aqueous equilibrium [TeOF5]⁻ + HF ⇌ [TeF6(OH)]⁻; ωB97M-V/C-PCM//B3LYP-D4 with no outer waters (remark: not checked against measurements, and ωB97M-V/SMD's mean absolute error on binding constants is 8.1 log units); log K at 25 °C: -10.8
[Ge(C3H3O4)(OH)3](aq) + C3H4O4(aq) = [Ge(C3H2O4)2(H2O)2](aq) + H2O, ligand, in any protonation state: malonate; ωB97M-V/C-PCM//B3LYP-D4 with no outer waters (remark: not checked against measurements, and ωB97M-V/SMD's mean absolute error on binding constants is 8.1 log units); log K at 25 °C: -5.3